According to r2SCAN meta-GGA, Hf2CoNi3Si4 [C222] has an enthalpy of formation of -0.76 eV atom⁻¹.
According to DFT (PBEsol), HfTa2Si6 [C222] has an enthalpy of formation of -0.59 eV atom⁻¹.